First-principles data

α-AlF3(01-12) at its fivefold site, ligand transfer F* + AlCl(CH3)2 → Cl* + AlF(CH3)2, which hands Cl to a top Al atom (originally bonded to 5 F), 1.92 nm² cell
functional: r²SCAN+rVV10
remark: the ligand ends on another atom
Cl-Al distance in the product between the atoms that were meant to bond: 3.95 Å